DFT (r2SCAN) run on Sr₂Sc₂O₅ in C2/m, temperature: 1073, phases: crystal finished: volume of the crystal at 1073 K, by ab initio dynamics = 14.69 Å³ per atom